binary-encounter-Bethe (BEB) theory on Hartree-Fock orbitals with an ωB97M-V threshold run on gaseous SnMe3(vinyl), name: trimethyl(vinyl)tin (remark: not checked against measurements) finished: electron-impact ionization rate coefficient (Maxwellian electrons, kT = 2 eV) = 4.6e-16 m³/s, electron-impact ionization rate coefficient (Maxwellian electrons, kT = 3 eV) = 3.7e-15 m³/s, electron-impact ionization rate coefficient (Maxwellian electrons, kT = 5 eV) = 2.4e-14 m³/s, electron-impact ionization rate coefficient (Maxwellian electrons, kT = 10 eV) = 1.3e-13 m³/s
optB88-vdW//r2SCAN+rVV10 run on amorphous Si3N4 surface with 4.3 NH2 nm⁻² and 4.3 NH nm⁻², reaction [CHO2]* + Ru(tmm)(CO)3 → [CHO2]Ru(tmm)(CO)2* + CO (Ru(tmm)(CO)3 = tricarbonyl(trimethylenemethane)ruthenium) at a full inhibitor layer of HCOOH (bound by HCOOH + NH2* → CHO2* + NH3; 4.3 per nm²), 1.16 nm² cell (remark: not checked against measurements; an unconfirmed saddle; its edge-sharing tetrahedra may be unusually reactive; one patch of a glass that a learned potential made; the slab has a lower form) finished: transition-state energy (relative to the separated reactants) = 1.02 eV, activation barrier (from the adsorbed state) = 1.82 eV
ωB97X-D3(BJ) run on gaseous VH3, name: vanadium trihydride finished: zero-point energy = 0.422 eV
LAK + Boltzmann transport with a constant mean free path run on Nb4N5 in I4/m, No. 87, r2SCAN structure (remark: not checked against measurements) finished: transverse orbital magnetoresistance Δρ/ρ (averaged over three axes, with field times mean free path at 100 T nm) = 0.82 %, transverse orbital magnetoresistance Δρ/ρ (averaged over three axes, with field times mean free path at 1000 T nm) = 29 %, longitudinal orbital magnetoresistance Δρ/ρ (averaged over three axes, with field times mean free path at 100 T nm) = 0.17 %, longitudinal orbital magnetoresistance Δρ/ρ (averaged over three axes, with field times mean free path at 1000 T nm) = 4.8 %